Computed values

compound	symmetry	functional	surface energy [J/m²]
germanium disulfide (0001) surface	P3̄m1	r²SCAN	0.03
ZnBe₅N₄ (121) surface	Pmmn	r²SCAN	0.68
YZn₂AlSe₅ (011̄2) surface	R3m	r2SCAN+rVV10	0.54
Ti₃GaB₈ (101̄2) surface	P6/mmm	r²SCAN	2.59